Simulation summary

[rev-vdW-DF2] outward migration of atomic hydrogen at the silicon-terminated (111) surface of NiSi2, the most weakly bound atom of an adsorbed layer of 9.8 H atoms/nm² (5 per cell), with the others left on the surface, from its most stable site 2.58 to 5.16 Å deep to that up to 2.58 Å deep (remark: not checked against measurements): ZPE-uncorrected overall barrier = 0.00 eV, zero-point energy correction to the barrier = -0.01 eV, pre-exp. factor (300 °C) = 4.8e+12 s⁻¹
[r²SCAN+rVV10] self-supporting (101)-cut sheet of tetragonal anatase (I41/amd) TiO2 made up of 4 layers of cations, 2×1 cell, with 2 H2O taken up on each face per 39 Å² cell (remark: not checked against measurements): average bond length d_avg of surface O coordinated to 2 metal atoms = 1.87 Å, mean Bader charge of 2-coordinate oxygen at the surface = -1.11 e, average bond length d_avg of surface O coordinated to 3 metal atoms = 1.97 Å, mean Bader charge of 3-coordinate oxygen at the surface = -1.19 e, mean d(M–H2O) for surface H2O bonded to 1 cation = 2.30 Å, average Bader charge of surface H2O bonded to 1 cation = 0.03 e
[hybrid DFT (HSE06)] α-aluminum(III) oxide in R-3c, Br(O) defect, net spin 1 μB at charge +2 and 0 μB at charge +1, in a metastable form at charge +2 (remark: one charge is never the lowest (negative U); such barriers missed their lab check, and real ones can be far lower): classical hole capture barrier at charge +1 from the configuration coordinate diagram = 0.19 eV
[DFT (r2SCAN)] Al solute atom at the [001] symmetric tilt Σ5 (210) grain boundary in face-centred cubic Ir, one solute atom per 0.83 nm² (remark: not checked against measurements; the fracture surfaces are metastable): surface segregation energy from a substitutional site in bulk Ir, solute at its most stable site on either fracture surface (negative if bound) = -0.98 eV
[hybrid DFT (HSE06)] wurtzite AlN with 50% Y on the cation sublattice, stress-free, one quasi-random Al24Y24N48 cell: longitudinal wave velocity along the c axis at constant electric displacement = 7.12 km/s
[optB88-vdW//r²SCAN+rVV10] pristine Co(0001), reaction Hf(NMe2)4 → Hf(NMe2)3* + NMe2* (Hf(NMe2)4 = tetrakis(dimethylamido)hafnium) at a full inhibitor layer of (dimethylamino)trimethylsilane (bound by SiMe3(NMe2) → SiC5H14N* + ½ H2; 2.0 per nm²), less one molecule per cell,, 1.47 nm² cell (remark: not checked against measurements; the inhibitors move aside, over an unknown barrier): adsorbed-product state energy with respect to the isolated reactants = -1.86 eV
[DFT (r2SCAN)] antipolar orthorhombic Hf0.5Zr0.5O2 (space group Pbca) with substitutional tungsten at 12.5% of cation sites and charge-compensating vacancies at 6.25% of cation sites, stress-free, one quasi-random Zr14Hf12W4O64 cell (remark: not checked against measurements): pseudocubic short-axis length = 5.001 Å, intermediate pseudo-cubic cell parameter = 5.064 Å, largest pseudocubic lattice parameter = 5.242 Å
[r²SCAN-D4/SMD//B3LYP-D4] reaction of the HF2⁻ anion with TaO(OH)2–OTaO(OH)2 (model compound for Ta2O5) that cleaves the Ta–O linkage in water, 3 further explicit waters, etchant at 1 mol/L, a path on which the metal first binds the new group (remark: this method missed its lab check; rough, as its top isn't a saddle; the metal has fewer neighbors than in many solids, so may react far more easily than its film; the metal may hold too few waters; ωB97M-V's barriers on metals are below measured ones; forms with a further bridge, which can be much lower, were left out): Gibbs free energy barrier at 25 °C (largest rise from the reactants or any preceding minimum) = 78.2 kJ/mol, log10 of the per-bond transition state theory rate in s⁻¹ at 25 °C in 1 M etchant = -0.9